First-principles data

[r²SCAN] Cu₂MoO₅ (copper molybdenum oxide) in C2/m: E_hull = 31 meV/atom, atomisation energy per atom = 4.85 eV/atom, density ρ = 4.72 g/cm3
[r2SCAN+rVV10] Sr-Ca-Pd compound SrCaPd in P2₁/m: Fermi-level DOS projected onto Sr 4d orbitals (per eV per Sr atom) = 0.59, Fermi-level DOS projected onto Ca 3d orbitals (per eV per Ca atom) = 0.31, Fermi-level DOS projected onto Pd 4d orbitals (per eV per Pd atom) = 0.069
[r²SCAN] Pd-Pt-Zn compound PdPtZn₂ in P4/mmm: interband ε2 at 0.5 eV = 22, interband ε2 at 0.75 eV = 15, interband ε2 at 1 eV = 12, interband ε2 at 1.25 eV = 13, interband ε2 at 1.5 eV = 12, interband ε2 at 2 eV = 12
[HSE] Mg₂Pd₅Si (magnesium palladium silicide) in Pbam: theoretical bandgap energy = 0.00 eV
[r²SCAN] Ca₂AlO₄ (calcium aluminum oxide) in I4/mmm (remark: metallic, and in good metals electrons carry most of the heat): κe at 300 K (Wiedemann–Franz, PBEsol) = 9.1 W m-1 K-1, bulk-to-shear modulus ratio = 2.13, longitudinal sound velocity = 8.12 km s⁻¹, transverse acoustic velocity = 4.36 km s⁻¹, average speed of sound = 4.87 km s⁻¹, Debye temperature = 643 K, amorphous limit of the lattice thermal conductivity = 1.8 W m-1 K-1
[r²SCAN] VAgGa in P21/m: enthalpy of formation = -0.13 eV/atom
[r2SCAN+rVV10] K4(CO3)2·3H2O in C2/c: E_hull = 0.0 meV/atom, atomisation energy per atom = 4.39 eV/atom, density ρ = 2.28 g/cm3 [experimental value: density = 2.13 g/cm³ (monoclinic)]
[r2SCAN shifted to the HSE06 gap] Rb2Eu(CO3)2 in R-3m: no(589 nm) = 1.71, index of refraction along c at a wavelength of 589 nm = 1.56
[r2SCAN+SOC] BaPtV₂O₈ (barium platinum vanadium oxide) in C2/m: VB spin splitting = 0.00 meV, valence-band spin-splitting constant = 0.00 eV Å, conduction-band spin splitting Δc = 0.00 meV, spin-splitting strength α in the conduction band = 0.00 eV Å
[r²SCAN] YbNi₄P₂ (ytterbium nickel phosphide) in P4₂/mnm: density of states at the Fermi energy including spin-orbit interaction = 1.04 per eV per atom
[r2SCAN+rVV10 shifted to the HSE06 gap] Zn2IrBr8 in C2/m: theoretical absorption onset relative to the band gap = 0.04 eV, photon energy at which the direct absorption coefficient reaches 10 μm⁻¹ = 1.31 eV, maximum theoretical PV efficiency for a 0.5-micrometer-thick absorber (direct absorption only) = 30.9 %
[r2SCAN+rVV10] ordered Rb₀.₅K₀.₅I in R3̄m: electron density-of-states effective mass = 0.34 m_0, NC (300 K) = 4.9e+18 per cm³, E_CB2 − E_CB1 = 1.40 eV, effective hole mass = 2.4 m_0, valence-band density-of-states effective mass = 4.3 m_0, effective DOS Nv (T = 300 K) = 2.2e+20 per cm³